Cu$_{3}$AlTe$_{4}$ in I-42m, no. 121, neutral aluminum monovacancy, 32-atom host supercell, chemical potentials taken from the elemental phases / r²SCAN / E$_{form}$ 2.76 eV
Rb2PdSe2 in Immm, neutral Rb vacancy, 35-atom cell, from the pure elements / r²SCAN / E$_{form}$ 2.60 eV
rhombohedral BiF6Na in R-3, neutral F vacancy (V_{F}), supercell size: 32 atoms, reference: pure elements / HSE06 (remark: doubtful: it includes the strain energy of another functional's geometry) / E$_{form}$ 2.52 eV
In8P5As3 in P3m1, neutral In-on-P antisite (site 1 of 5), 48-atom cell, from the pure elements / MACE-MPA-0 (machine-learned potential) / E$_{form}$ 1.54 eV